[rSCAN] Al2Ga2AsP3 (space group Fmm2, #42), +2% uniaxial strain along [010], other dimensions held: average electron effective mass = 0.19 m_0
[DFT (LDA)] Sn2Cs2Cl3Br3 (space group P-4m2, #115): average electron effective mass = 0.17 m_0
[DFT-PBE] Au2AsPO8 (space group C2): average electron effective mass = 3.00 m_0
[DFT-PBEsol] ordered Sc0.5Ga0.5N (space group P2/m, #10), on the lattice of ScInN2: average electron effective mass = 0.52 m_0
[DFT-PBEsol] ordered Al0.5In1.5O3 (space group Cm, #8): average electron effective mass = 0.19 m_0
[r2SCAN+rVV10] Y2Zr2O7 (space group Fd-3m): average electron effective mass = 0.74 m_0
[optB88-vdW] SnGeSi2O8 (space group Cmmm, #65), +0.8% biaxial strain in the (001) plane: average electron effective mass = 0.28 m_0
[RPBE] Hf2SrBaO6 (space group Amm2, #38) (remark: doubtful): average electron effective mass = 0.49 m_0
[DFT-r2SCAN] KTl2AsO4 (space group I-42m): average electron effective mass = 0.51 m_0
[DFT-PBE] NbTaK6O16 (space group C2, #5), -1% biaxial strain in the (001) plane: average electron effective mass = 3.78 m_0
[PBE+D3(BJ)] GeSi2O6 (space group C2, #5), -2.4% uniaxial strain along [100]: average electron effective mass = 0.66 m_0
[revPBE] GaScYN3 (space group P3m1, #156), +2% uniaxial strain along [11-20] (remark: doubtful): average electron effective mass = 0.35 m_0
[GFN1-xTB (tight binding)] AlB5N6 (space group R32, #155), +2% biaxial strain in the (0001) plane: average electron effective mass = 1.28 m_0
[DFT-PBEsol] HfGeSi2O8 (space group Pm, #6): average electron effective mass = 0.58 m_0
[AM05] AlScIn2N4 (space group Cm, #8), -1% uniaxial strain along [100]: average electron effective mass = 0.20 m_0
[DFT-PBE] Ca3AsSb (space group Pmm2, #25), -1% biaxial strain in the (001) plane: average electron effective mass = 0.78 m_0
[r2SCAN+D3(BJ)] ordered GaSe0.75S0.25 (space group P3m1, #156), -4.5% biaxial strain in the (0001) plane: average electron effective mass = 0.54 m_0
[TPSS] ordered CdBr1.5I0.5 (space group P-6m2, #187): average electron effective mass = 0.17 m_0
[DFT (LDA)] In2Ga6Se5S3 (space group P3m1): average electron effective mass = 0.11 m_0
[DFT-PBE] aluminum tantalate (space group Cmc21, #36), +2.25% biaxial strain in the (001) plane (remark: doubtful): average electron effective mass = 2.37 m_0
[LDA+U] MnCuO2 (space group P-1, #2): average electron effective mass = 1.02 m_0
[LDA (VWN)] InAuCl4 (space group C2/m, #12), at 2 GPa: average electron effective mass = 0.35 m_0
[DFT-PBEsol] SnZn2GeO6 (space group C2/m, #12): average electron effective mass = 0.22 m_0
[revPBE+D3(BJ)] selenium disulfide (space group C2, #5), at 2 GPa (remark: doubtful): average electron effective mass = 0.25 m_0